Calculated properties

At the rev-vdW-DF2 level, PtF4 adsorbed on Si-terminated PtSi(011) (axes b < a < c) shows a shortest bond from adsorbate Pt to surface Pt of 2.81 Å, a shortest bond from adsorbate F to surface Si of 1.70 Å and a longest Pt-F bond length within the adsorbate of 2.20 Å. At the rev-vdW-DF2 level, Pt(CH3)3_ads on platinum (111) shows a shortest bond from adsorbate Pt to surface Pt of 2.72 Å and a Pt-C bond length within the adsorbate of 2.06 Å.